compound; space group; theory; result
Bi12SbO20; I23, No. 197; r²SCAN; "bismuth 6s density of states at the Fermi energy per eV per bismuth atom 0.019; bismuth 6p density of states at the Fermi energy per eV per bismuth atom 0.35; antimony 5s density of states at the Fermi energy per eV per antimony atom 0.81; antimony 5p density of states at the Fermi energy per eV per antimony atom 0.005; oxygen 2p density of states at the Fermi energy per eV per oxygen atom 0.091"
RuIrBi6; C2/m, No. 12; r2SCAN+rVV10; enthalpy of formation 0.0 eV/atom
C16H38N4O4; P-1, No. 2; r2SCAN+rVV10 shifted to the HSE06 gap; "n_∞ 1.59; ion-clamped dielectric constant 2.52; index of refraction at 589 nm 1.60; long-wavelength Δn 0.063; birefringence at a wavelength of 589 nm 0.067; Abbe value 65"
BaSrMg6; Amm2, No. 38; r²SCAN; "CIE 1976 lightness 87; CIE 1976 a* coordinate 5; b* coordinate in CIELAB colour space 4; colour coordinate C* (CIELAB) 6"